- ZnCd₃S₄ in Cm, +2.4% uniaxial strain along [100]: r2SCAN meta-GGA electron band mass 0.16 m_0
- PdPt₂TiSi₄ in Pm, -1.5% biaxial strain in the (001) plane: PET-OMat-S (machine-learned potential) volume per atom 15 Å^3/atom
- Y3Ni13B2 in P6/mmm, +1.5% biaxial strain in the (0001) plane: TPSS volume per atom 13 Å^3/atom
- AlGaP₂ in R3m: MACE-MPA-0 (machine-learned potential) volume per atom 21 Å^3/atom
- Ti2Pt2SiGe in P-4m2: HSE06 hybrid DFT calculated VBM–CBM gap 1.7 eV
- Ge2Sb2S5 in Cm: r2SCAN meta-GGA volume per atom 25 Å^3/atom
- CdCaGeP₂ in P6₃mc, +1% uniaxial strain along [11-20]: SevenNet-l3i5 (machine-learned potential) E(ε) − E(0) 0.320 meV/atom, uniaxial stress σ (positive in tension) 0.444 GPa
- Sn₄Pb₂Se₃Te₃ in P2/m, -3.6% biaxial strain in the (001) plane: LAK volume per atom 32 Å^3/atom
- NbBiLi₂O₆ in R3̄, -0.5% biaxial strain in the (0001) plane: HSE06@PBE calculated VBM–CBM gap 2.7 eV
- vacancy-ordered double perovskite rubidium hafnium chloride: HSE06@PBE calculated direct gap Eg,dir 5.729 eV
- Cd₂PbS₃ in P1: GGA-PBE (remark: doubtful: the cells may differ in a second way, such as a distortion that only some of them made, so their differences needn't come from the stated change) volume per atom 26 Å^3/atom
- Sn₄Ge₂HfSiO₁₆ in Fmmm: r2SCAN meta-GGA volume per atom 11 Å^3/atom